First-principles data

An interstitial Ti atom in 3C-SiC (F-43m) (in the q = +4 charge state) was studied in DFT-HSE06 (remark: from a small supercell, whose images affect the defect strongly), where its distance from Ti to C (the 4 nearest C) equals 1.91 Å, its stretching force constant between Ti and C (the 4 nearest C) equals 18.3 eV/Å², its distance from Ti to Si (the 6 nearest Si) equals 2.41 Å and its stretching force constant between Ti and Si (the 6 nearest Si) equals 11.9 eV/Å².